Calculated properties

According to sX-LDA, the PbS₃Sn₂(11-20) surface [#164] (8.2 Å film) has a theoretical smallest direct gap of 1.247 eV. According to DFT (PBEsol), neutral antisite vanadium on the germanium sublattice (next to 5 Ge, 3 Mo and 2 V) in Ge₆MoV₂ [#21] (36-atom cell) has a density of states within about 0.4 eV of the Fermi level of 0.508 states/eV per atom. According to DFT (PBEsol), CSiTi₃ [#62] has a density of states within about 0.4 eV of the Fermi level of 0.629 states/eV per atom, a shear modulus (Hill average) of 118.7 GPa, a Young's modulus (Hill average) of 289.4 GPa, a Poisson's ratio (Hill average) of 0.219, a longitudinal speed of sound in a polycrystal of 8.430 km/s and a transverse speed of sound in a polycrystal of 5.059 km/s. According to HSE06 hybrid DFT, a neutral carbon-site vacancy (next to 4 Hf and 2 Zr) in C₃Hf₂Zr₂ [#2] (28-atom cell) has a density of states within about 0.4 eV of the Fermi level of 0.277 states/eV per atom. At the HSE12s level, a (001)-oriented film of AsRu₆Ti₅ (about 13 Å thick (on the ordered crystal's own axes), with Mn for the outermost Ti) shows a net magnetic moment of 0.80 μB per atom. At the HSE06 hybrid DFT level, Bi₂HfO₆Sr [#146] shows a theoretical band gap of 4.18 eV. At the SevenNet-0 (machine-learned potential) level, Hf₃IrMn₃Ti [#47] shows a bulk modulus of 180 GPa. According to r2SCAN meta-GGA, Lu4PdAuCu2 [Pm] has a bulk modulus of 91 GPa. According to DFT-LDA, the AlGa₂LaMg(1 0 0) surface [#119] (4.3 Å film) (remark: doubtful: it includes the strain energy of another functional's geometry) has a surface energy of 1.14 J/m². At the r2SCAN meta-GGA level, substitutional selenium on the sulfur site (next to 2 Ag and 2 As) in Ag₂AsS₃ [#8] (1 in 15) (remark: doubtful: the cells may differ in a second way, such as a distortion that only some of them made, so their differences needn't come from the stated change) shows a mean distance from the doped site to its 4 nearest neighbours of 2.641 Å. At the r2SCAN meta-GGA level, GeNiZr₄ [#97] shows a lattice constant a of 6.541 Å, a lattice constant c of 5.401 Å, a density of 7.131 g/cm³, a mean distance to the nearest neighbour of 2.772 Å and a shortest distance between two atoms of 2.700 Å. According to rev-vdW-DF2, the CdMgSSe(1 1 0) surface [#31] (10.8 Å film) (remark: doubtful: it includes the strain energy of another functional's geometry) has a surface energy of 0.51 J/m². According to HSEsol, the (0001) surface of Co4Ni3 [P63/m] (5.9 Å film) has a theoretical band gap of 0.00 eV. According to MEAM (force field), Co₅Cr [#12] has a volume of 11.1 Å³ per atom. At the DFT-LDA level, a two-dimensional (2D) nanosheet of S₂Ti shows an ionization potential of 6.00 eV. According to HSE06 hybrid DFT, substitutional nitrogen on the oxygen site (site 2 of 3) in MoO₅Zr [#15] (10% N) (remark: doubtful) has a theoretical widest gap near the Fermi level of 2.402 eV.